When Rb2GaScO4 (P2/m) (on the lattice of K2GaScO4) is calculated with DFT (PBEsol), the static dielectric constant is 14.5.
When monoclinic La3NOSeS (Cm, No. 8) is calculated with DFT (r2SCAN), the static dielectric constant is 19.2.
We ran DFT (r2SCAN) on rhombohedral HgGeF6 (R-3, No. 148) and found that its static dielectric constant is 7.1.
When tetragonal Li2TlSbO4 (I-42m, No. 121) (keeping the Li2TlAsO4 lattice) is calculated with DFT (PBEsol), the static dielectric constant is 14.2.